Simulation summary

formula; case; functional; minimum bond length from adsorbed-species iodine to surface ruthenium [Å]; longest C–H bond in the adsorbed species [Å]; length of the C–C bond in the adsorbed state [Å]; C–I bond distance in the adsorbate [Å]
CH3CH2I on Ru(0001) in the presence of preadsorbed Cp (1.9 × 10¹⁴ cm⁻²); in-plane cell area 1.59 nm²; rev-vdW-DF2; 2.71; 1.11; 1.50; 2.33